Computed values

crystal	theory	remark	common logarithm of an upper bound on the high-pressure-limit rate constant in s⁻¹ at 200 °C	common logarithm of an upper bound on the high-pressure-limit rate constant in s⁻¹ at 300 °C	common logarithm of an upper bound on the high-pressure-limit rate constant in s⁻¹ at 400 °C
gas-phase reaction CuH → Cu + H	a collision-limit estimate on ωB97M-V//PBE0-D3(BJ)	not checked against measurements	-15.2	-9.9	-6.2